When GaNb6Ge (space group Pm-3) is calculated with DFT-r2SCAN, the dNN(Nb–Nb) is 2.54 angstrom, the Nb–Ge nearest-neighbor distance is 2.87 angstrom and the Nb–Ga nearest-neighbor distance is 2.89 angstrom.
When Sn4Ni2Co (space group R-3m) is calculated with DFT-r2SCAN, the D(EF) with spin-orbit interaction is 0.42 per eV per atom.
We ran DFT-r2SCAN on ZnAgF3 (space group Cmcm) and found that its energy spacing of the two uppermost valence bands is 0.00 eV.
We ran r2SCAN+U on Fe3(PO4)4 (space group P21/c) and found that its d ln μ/d ln V of the magnetic moment μ is 0.45 and its modulus of hydrostatic compression is 35.7 GPa.
When Lu2Mo3O12 (space group P-421m) is calculated with DFT-r2SCAN, the O 2p PDOS per atom integrated over occupied states is 4.8 and the mean energy of the filled oxygen 2p states measured from the valence band edge is -1.98 eV.
When La4BiSb3 (space group I4/mmm) is calculated with r2SCAN+rVV10 (remark: metallic, and in good metals electrons carry most of the heat), the B/G is 1.71, the longitudinal sound velocity vL is 3.88 km s⁻¹, the sound velocity vT (shear mode) is 2.22 km s⁻¹, the average speed of sound is 2.47 km s⁻¹, the TD is 224 K and the amorphous limit of the lattice thermal conductivity is 0.43 W m⁻¹ K⁻¹.
We ran r2SCAN+U on Cs2NaNpF6 (space group Fm-3m) and found that its Np local moment is 3.43 μ_B.
When ZnLaSi (space group I-4m2) is calculated with DFT-r2SCAN, the V/N is 22.4 Å3/atom.
When Pt9Rh2Ni (space group P4/mmm) is calculated with DFT-r2SCAN, the N(EF) is 1.19 per eV per atom.
We ran DFT-r2SCAN on Ta2Mg3O8 (space group Cmce) and found that its a-axis electron effective mass is 0.43 mₑ, its me* along c is 0.50 mₑ and its electron mass parallel to the b-axis is 0.66 mₑ.
We ran r2SCAN+rVV10 on C8H18MnN16O6 (space group P-1) and found that its magnetic moment per atom is 0.10 Bohr magnetons per atom.
We ran r2SCAN+rVV10 on CsInP2S7 (space group C2) and found that its S 3p PDOS per atom integrated over occupied states is 4.6 and its mean energy of the filled sulfur 3p states measured from the valence band edge is -2.26 eV.